First-principles data

rhombohedral Ca-Ir-Cu-Zn compound CaIrCuZn in R3m
functional: DFT (PBEsol)
density: 7.849 g/cm³
mean distance to the nearest neighbour: 2.554 Å
lattice constant a: 4.275 Å
lattice constant c: 14.49 Å
mean distance from the Ca site to its 14 nearest neighbours: 3.253 Å

rhombohedral C$_2$GeSi$_2$ in R$\bar{3}$m
functional: DFT (r2SCAN)
density: 3.691 g/cm³
mean distance to the nearest neighbour: 1.916 Å
lattice constant a: 3.355 Å
lattice constant c: 42.32 Å
mean distance from the C site to its 4 nearest neighbours: 1.950 Å